Computed values

Q: What does DFT-PBEsol give for Cd4HgS2Te3 (space group Cm, no. 8) (remark: doubtful: the gap is so narrow that the bands may be inverted)?
A: The hole mass (harmonic mean over directions) is 0.093 m_e.

Task: estimate the DFT-r2SCAN result for yttrium gallium oxide (Y6Ga2O) (space group Fm-3m, no. 225).
Answer: lattice constant a 9.489 Å, density 5.355 g/cm³, mean distance to the nearest neighbour 2.573 Å and mean distance from Ga to its 12 nearest neighbours 3.355 Å

Q: What does WC give for the (001) surface of Ba2CuO4 (space group I4/mmm) (6.4 Å film)?
A: The surface energy is 0.4 J/m2.

Q: What does PET-MAD-S 1.6 (machine-learned potential) give for Cs3K2AuAs2 (space group R-3m)?
A: The volume is 36 Å³/atom.

Task: estimate the DFT (LDA) result for a neutral arsenic-on-scandium antisite (As_Sc) (5-fold site) in Sc10As3Se3 (space group P-62m, no. 189) (calculated in a cell of 32 atoms).
Answer: density of states within about 0.4 eV of the Fermi level 0.771 states/eV per atom

Q: What does HSEsol give for the (100) facet of indium aluminum antimonide (In3Al2Sb5) (space group Imm2, no. 44) (thickness t = 6.8 Å)?
A: The theoretical band gap is 0.6 eV.

Q: What does DFT-HSE06 give for Ag substituting for Ti (next to 12 Co and 4 Ti) in Ti3NbCo8 (space group Cm) (1 in 9) (remark: doubtful: it includes the strain energy of another functional's geometry)?
A: The substitution energy is 1.8 eV.

Q: What does DFT-PBEsol give for a neutral titanium vacancy defect (v_Ti) (site 4 of 4) in intermetallic Ti4Ru2NiAl9 (space group P4mm, no. 99) (32-atom simulation cell, with respect to the elemental phases)?
A: The defect formation energy is 1.9 eV.